First-principles data

Within r²SCAN+rVV10, the Al-terminated θ-CuAl2(110) / one sheet of h-BN / Al-terminated θ-CuAl2(110) junction (listed from the bottom up, matched at 1:4:1 surface cells, strained by up to 2.2%, each crystal's close-packed rows turned from the last one's by 28° then 28°, taking the sheet's zigzag rows) (remark: an idealized interface) is found to have a net Bader charge per unit area of the lower CuAl$_{2}$ of 0.2 e/nm², a net Bader charge per area of the h-BN of -0.3 e/nm² and a net Bader charge per area of the upper CuAl$_{2}$ of 0.2 e/nm².